Computed values

When tetragonal CoCuLa₂Mg in P4/mmm (cell parameters taken from MgLa₂CoAg) is calculated with GGA-PBEsol, the magnetic moment per atom is 0.00 μB/atom.
We ran GGA-PBEsol on Mn3Cu in Pmmn (-0.75% uniaxial strain along [001]) (remark: doubtful) and found that its magnetic moment per atom is 0.22 μB/atom.
We ran OFR2 on H4CrO2Cl2 in C2/m (spins parallel) (remark: doubtful: the cell isn't fully relaxed) and found that its magnetic moment per atom is 0.44 μB/atom.
We ran GGA-PBEsol on orthorhombic Au₃Mn₂Ni₃ in Pmmm and found that its magnetic moment per atom is 1.15 μB/atom.
When hexagonal Co₄CuPt in P6̄ is calculated with r2SCAN+SOC, the magnetic moment per atom is 1.30 μB/atom.
When tetragonal AlCo₂Ni in P4/mmm is calculated with PBEsol+SOC, the magnetic moment per atom is 0.69 μB/atom.
We ran SCAN+rVV10 on tetragonal CrFe₂Ni₅ in I4/mmm and found that its magnetic moment per atom is 1.40 μB/atom.
We ran GGA-PBEsol on CeFeO3 in R-3c (remark: doubtful) and found that its magnetic moment per atom is 0.37 μB/atom.